DFT results

Q: What does DFT (LDA) give for the (1 0 1) yttrium oxychloride surface (P4/nmm) (13.2 Å film)?
A: The ionization potential (IP) is 6.44 eV.

Q: What does HSE06@PBE give for a (001) film of PbS (about 12 Å thick)?
A: The ionization potential (IP) is 4.62 eV.